First-principles data

| compound | symmetry | functional | calculated E_g [eV] |
|---|---|---|---|
| tetragonal Ba₂Pt₄AgBi₃ intermetallic | P4̄m2 | r²SCAN+rVV10 | 0.00 |